Calculations on the product complex of the gas-phase ligand exchange Pt(acac)2 + AlCl3 → Pt(acac)Cl + Al(acac)Cl2 (singlet; acac: acetylacetonate) with ωB97X-D3(BJ) yield a Pt-O distance (bond that the reaction breaks) of 4.66 Å, a Pt-O Mayer bond order (bond that the reaction breaks) of 0.00, a Al-Cl distance (bond that the reaction breaks) of 2.33 Å, a Al-Cl Mayer bond order (bond that the reaction breaks) of 0.66, a Pt-Cl distance (bond that the reaction forms) of 2.30 Å and a Pt-Cl Mayer bond order (bond that the reaction forms) of 0.63.
Calculations on the gas-phase protolysis Pt(CH3)3Cp + HCOOH → Pt(HCOO)(CH3)2Cp + CH4 with ωB97X-D3(BJ) yield a Pt-O distance (new bond in the first product) of 2.05 Å, a Pt-O Mayer bond order (new bond in the first product) of 0.62, a Hirshfeld charge on the Pt in the first product of 0.55 e, a H-C distance (new bond in the second product) of 1.10 Å and a H-C Mayer bond order (new bond in the second product) of 1.00.